With transition-state theory on HSE06-D3(BJ)//r2SCAN+rVV10, we obtain for the reaction O-H* + Ta(NtBu)(NMe2)3 → O-Ta(NtBu)(NMe2)2* + HNMe2 (Ta(NtBu)(NMe2)3 = (tert-butylimido)tris(dimethylamido)tantalum) at a full inhibitor layer of (dimethylamino)trimethylsilane (bound by SiMe3(NMe2) + H* → SiC3H9* + C2H7N; 0.7 per nm²) on methyl-functionalized amorphous SiO₂ (model of SiOCH) with 2.8 Si-CH₃/nm² and 1.4 OH/nm² (1.45 nm² supercell, gas pressure 10 Pa) (remark: not checked against measurements; one patch of a glass that a learned potential made; the slab may have a lower form; with estimated vibrations) a log₁₀ of the net reaction rate per surface site (s⁻¹) at 150 °C, side reactions ignored of 1.1, a log₁₀ of the net reaction rate per surface site (s⁻¹) at 250 °C, side reactions ignored of 0.3 and a log₁₀ of the net reaction rate per surface site (s⁻¹) at 350 °C, side reactions ignored of -0.3. With transition-state theory on r2SCAN+rVV10, we obtain for the reaction MoO2Cl2 → MoO2Cl* + Cl* at a full inhibitor layer of bis(dimethylamino)dimethylsilane (bound by SiMe2(NMe2)2 → SiC4H12N* + C2H6N*; 1.3 per nm²), less one molecule per cell, on clean (110) surface of tungsten (1.48 nm² supercell, gas pressure 10 Pa) (remark: not checked against measurements; an upper limit; with estimated vibrations) a log₁₀ of the net reaction rate per surface site (s⁻¹) at 250 °C, side reactions ignored of 4.2, a log₁₀ of the net reaction rate per surface site (s⁻¹) at 400 °C, side reactions ignored of 4.2 and a log₁₀ of the net reaction rate per surface site (s⁻¹) at 550 °C, side reactions ignored of 4.1.